First-principles data

compound, space group, system, functional, "adsorption energy of whole CH4 by a learned potential, which relaxed the structures [eV]"
(0001) Ir₂RuZn₉ surface, P6₃/mmc, -, PET-MAD, -0.18
(111) AlGa₂Tc surface, P4₂/mnm, -, PET-MAD, -0.35
(011) AlCoY₂ surface, Pnma, -, PET-MAD, -0.18
wurtzite InP, P63mc, (21-30) surface, PET-MAD, -0.16
Li2ZnNi3O8, P213, (100) surface, PET-MAD, -0.18